crystal & space group & system & functional & remark & result \\
\hline
hexagonal BaAg$_{2}$Si & P6$_{3}$/mmc & - & LAK & - & density of states within about 0.2 eV of the Fermi level 0.399 states/eV per atom \\
A15 V$_{3}$Au & - & biaxially strained by +1.5% in the (111) plane, cell otherwise fixed & LAK & - & density of states within about 0.2 eV of the Fermi level 1.446 states/eV per atom \\
orthorhombic MnPt$_{2}$Al & Cmmm & (010) biaxial strain, ε = +1% & rVV10 & not the ground state & density of states within about 0.2 eV of the Fermi level 0.476 states/eV per atom; mean Fermi velocity 4.396 10⁵ m/s; spin polarisation near the Fermi level -8.72 %; largest spin moment on one atom 3.797 μB; orbital moment of the most magnetic element 0.055 μB; energy relative to the unstrained cell 1.817 meV/atom \\
tetragonal CrFe$_{5}$Al$_{2}$ & I4/mmm & uniaxially strained by -2.4% along [001] & DFT-LDA & - & density of states within about 0.2 eV of the Fermi level 0.926 states/eV per atom; spin polarisation near the Fermi level 35.58 %; largest spin moment on one atom 2.094 μB; magnetocrystalline anisotropy (positive for an easy axis) -0.011 meV/atom; magnetocrystalline anisotropy per volume (positive for an easy axis) -0.172 MJ/m³; orbital moment of the most magnetic element 0.019 μB \\
tetragonal RbGeO & I4/mmm & - & optB88-vdW & - & density of states within about 0.2 eV of the Fermi level 0.189 states/eV per atom \\
PdNiSn4 & P4/mmm & +0.75% uniaxial strain along [001] & DFT-LDA & - & density of states within about 0.2 eV of the Fermi level 0.430 states/eV per atom \\
tetragonal TbMnSb$_{2}$ & P4/nmm & (001) biaxial strain, ε = +1.2% & GGA-PBEsol & - & density of states within about 0.2 eV of the Fermi level 2.270 states/eV per atom; spin polarisation near the Fermi level -63.98 %; largest spin moment on one atom 5.800 μB; energy relative to the unstrained cell 2.544 meV/atom; mean in-plane stress, positive in tension 1.528 GPa \\
NiCo4Ge2 & R-3m & +1.5% biaxial strain in the (0001) plane & BEEF-vdW & - & density of states within about 0.2 eV of the Fermi level 0.968 states/eV per atom; spin polarisation near the Fermi level -37.17 %; largest spin moment on one atom 0.648 μB \\
Ta2RuGe2 & P4/mbm & - & r2SCAN+SOC & - & density of states within about 0.2 eV of the Fermi level 0.277 states/eV per atom \\
PrAg2Ga2 & I4/mmm & - & BEEF-vdW & - & density of states within about 0.2 eV of the Fermi level 3.290 states/eV per atom; spin polarisation near the Fermi level 78.34 %; largest spin moment on one atom 2.180 μB \\
tetragonal SrAu$_{3}$Pb & P4/nmm & constrained to the SrAu$_{3}$Ge lattice & r2SCAN+rVV10+SOC & - & density of states within about 0.2 eV of the Fermi level 0.413 states/eV per atom \\
hexagonal Y$_{3}$Ni$_{2}$MnAl$_{3}$ & P$\bar{6}$2m & (0001) biaxial strain, ε = -2.25% & DFT-LDA & - & density of states within about 0.2 eV of the Fermi level 0.854 states/eV per atom; spin polarisation near the Fermi level -6.75 %; largest spin moment on one atom 2.301 μB \\